DFT results

monoclinic Cu4PdAl5O10 (C2/m)
functional: PBEsol+DMFT at 600 K, paramagnetic
DMFT mass renormalization: 1.29
linear specific-heat coefficient γ (DMFT, per f.u.): 21.8 mJ/(mol K²)
largest equal-time local moment ⟨m_z²⟩^(1/2) from dynamical mean-field theory (DMFT): 0.80 μ_B
max. long-lived local moment mz (DMFT, PM phase): 0.26 μ_B
gap in the paramagnetic DMFT spectral function: 0.0 eV